Computed values

At the HSE06 on r2SCAN+rVV10 geometries level, Al/F co-substituted tetragonal Hf0.5Zr0.5O2 of space group P42/nmc, with Al on 6.25% of cation sites and F on 3.12% of anion sites (fully relaxed Hf15Zr15Al2O62F2 supercell, one special quasi-random structure) (remark: the same calculation in r2SCAN+rVV10 missed its lab check) shows an energy relative to the polar o-phase (Pca2_1) of 23.2 meV per formula unit.